## β-Si3N4 in P63/m, Mn on Si's site, charge -2, 5 unpaired electrons, no free-carrier scattering, 1e20 defects/cm³, averaged over directions
PBEsol (partly with r2SCAN force constants) + T-matrix and Boltzmann transport results
remark: the same calculation in r2SCAN missed its lab check on dopants that give free carriers; the defect's scattering is probably a little low; leaves out scattering by the defect's spin or reorientation; may not be converged in the phonon mesh; this method makes the pure crystal's conductivity far too high
thermal resistivity increment ΔW (300 K): 10 m K/kW